First-principles data

formula, space group, theory, lattice constant a [Å], lattice constant b [Å], lattice constant c [Å], density [g/cm³], mean distance to the nearest neighbour [Å], shortest distance from Zr to its first shell of neighbours [Å]
orthorhombic ZrCoZn, #63, r2SCAN meta-GGA, 4.001, 8.941, 5.085, 7.869, 2.569, 2.662